Calculated properties

formula, symmetry, case, method, d_max from Al to its first coordination shell [Å], εzz (z normal to the (001) plane) [%]
AlBN₂, "Cm, monoclinic", +1% (001) biaxial strain, rev-vdW-DF2, 1.933, -0.290